DFT results

tetragonal CrO(PO₄) [P4/n, #85] by r2SCAN+U+rVV10 -> heat of formation -2.07 eV atom⁻¹
monoclinic KCuCl₃ [C2/m, #12] by HSE06 -> largest site-resolved magnetic moment 0.60 μ_B, magnetic polarization J 0.00 T
rhombohedral Zr₃Te₄ [R-3m, #166] by r2SCAN+rVV10 -> heat of formation -0.98 eV atom⁻¹
cubic MgTiIrGa [F-43m, #216] by HSE06 -> calculated minimum direct band gap 1.72 eV